First-principles data

Formula & Symmetry & Case & Method & Result \\
\hline
LuGa2Al2 & I4/mmm & +2% biaxial strain in the (001) plane & r2SCAN-L & volume 19 Å³/atom \\
B$_7$N$_5$P$_2$ & R3m & - & DFT (r2SCAN) & density of states within about 0.4 eV of the Fermi level 0.047 states/eV per atom \\
Fe$_3$Pd$_3$Co$_2$ & Pmmm & - & PBEsol+DMFT & largest lasting moment of a d shell in the paramagnet 2.719 μB; largest instantaneous moment of a d shell 2.877 μB \\
Sn3Se4Te2 & P3m1 & - & r2SCAN+D3(BJ) & density of states within about 0.2 eV of the Fermi level 0.470 states/eV per atom \\
C$_6$H$_{12}$N$_4$O$_8$Ge & P$\bar{1}$ & - & rVV10 & lowest optical phonon at the zone centre (negative if imaginary) 29.11 cm⁻¹ \\
NaHf2Cl6 & P-31m & - & DFT-PBEsol & formation energy -1.6 eV/atom \\
CoAu$_2$AgIn & P3m1 & - & DFT-PBEsol & volume 18 Å³/atom \\
Li$_2$CdGeSe$_2$Te$_2$ & Fmm2 & - & PET-OMAD-S (machine-learned potential) & bulk modulus 32 GPa \\
Pd8TeSe & C2 & -1% biaxial strain in the (001) plane & DFT-PBEsol & density of states within about 0.2 eV of the Fermi level 0.683 states/eV per atom; energy relative to the unstrained cell 1.213 meV/atom; mean in-plane stress, positive in tension -1.239 GPa \\
Nb$_4$W$_2$CoAg & R$\bar{3}$m & using the Nb$_4$W$_2$CoCu cell parameters & DFT (r2SCAN) & density of states within about 0.2 eV of the Fermi level 0.642 states/eV per atom; spin polarisation near the Fermi level 20.27 %; largest spin moment on one atom 1.603 μB \\
CrAg$_3$Te$_4$ & Ima2 & - & DFT (r2SCAN) & density of states within about 0.4 eV of the Fermi level 0.581 states/eV per atom; spin polarisation near the Fermi level 31.01 %; largest spin moment on one atom 3.348 μB; energy relative to the P-43m order 9.136 meV/atom \\
VCl$_3$ & C2/m & - & r2SCAN+D3(BJ) & net magnetic moment 0.5 μB/atom \\